Simulation summary

Within r²SCAN, a (10-4)-oriented surface of CaFeF5 [P21/c] is found to have a specific surface energy of 0.5 J/m².
Within r2SCAN+rVV10, Mg3Te2Se [Cmc21] is found to have a ρ of 3.67 g/cm3, a ΔE vs. competing phases of 12 meV per atom and an E_coh of 3.35 eV/atom.
Ca2ZnGa7 [P-4m2] was studied in r²SCAN, where its ΔEf equals -0.4 eV/atom.
Cu2InBS4 [I-42m] (temperature: 300) was studied in r²SCAN, where its max. principal κL (300 K, BTE, r2SCAN) equals 6.82 W m⁻¹ K⁻¹, its isotropic average of the lattice thermal conductivity tensor at 300 K without isotopic disorder (phonon Boltzmann equation, r2SCAN meta-GGA) equals 6.22 W m⁻¹ K⁻¹, its four-phonon contribution to the total scattering rate of heat-carrying phonons at 300 K (BTE, r2SCAN) equals 12.0 %, its MFP below which phonons contribute 50% of κ_lat at 300 K (r²SCAN, BTE) equals 121.0 nm, its κph,a (300 K, r2SCAN BTE) equals 6.82 W m⁻¹ K⁻¹ and its lattice thermal conductivity along the b axis at 300 K (BTE, r2SCAN) equals 6.82 W m⁻¹ K⁻¹.
iridium diphosphide [P21/c] was studied in r2SCAN+U+rVV10, where its ΔEf equals -0.8 eV/atom.
A (10-11)-oriented surface of Sn3GeTe4 [R3m] was studied in r2SCAN+rVV10, where its specific surface energy equals 0.3 J/m².
SrNiSn [Pnma] was studied in r²SCAN, where its transport spin polarization (negative if minority spins dominate) equals 0.00 %, its ωp,min over all directions equals 2.92 eV, its intraband plasma frequency maximised over crystal directions equals 3.49 eV, its resistivity × mean free path (ρλ) equals 20.9 10⁻¹⁶ Ω m², its minimum ρλ over the transport axes equals 18.2 10⁻¹⁶ Ω m² and its product of bulk resistivity and mean free path along the least favourable axis equals 23.2 10⁻¹⁶ Ω m².
Within AMSET without the carriers' screening of phonons (r2SCAN's bands fitted to HSE06's, with spin-orbit coupling), Cu2S [P43212] is found to have a S (AMSET, ne = 10¹⁹ cm⁻³, T = 900 K) of -259 uV/K, an inverse electron lifetime due to polar phonons in the impurity-free crystal at 900 K of 47.8 per ps, a Fröhlich scattering fraction for electrons in the impurity-free crystal at 900 K of 90 % and an electron conductivity σn at 900 K (10¹⁹ electrons/cm³, AMSET) of 165 S/cm.
The (11-20) surface of Hg5Se4S [P3m1] was studied in r2SCAN+rVV10, where its ionisation energy equals 5.4 eV.
CdPt3O6 [Cmmm] was studied in HSE06, where its V/N equals 12 Å³/atom.
ThTiO4 [I41/amd] was studied in HSE06, with a core hole and no reference, where its site-averaged oxygen 1s XPS binding energy by the HSE06 core-hole method equals 526.25 eV.
Within PBEsol, quasi-harmonic to first order, BaMn2O(PO4)2 [C2] is found to have an orientationally averaged linear TEC α at T = 300 K (GGA-PBEsol) of 6.8 10⁻⁶/K, an average linear thermal expansion coefficient from 300 to 1000 K calculated with PBEsol of 8.0 10⁻⁶/K, a mode-averaged Grüneisen parameter at 300 K calculated with the PBEsol functional of 0.53 and a PBEsol thermal pressure coefficient at 300 K of 1.15 MPa/K.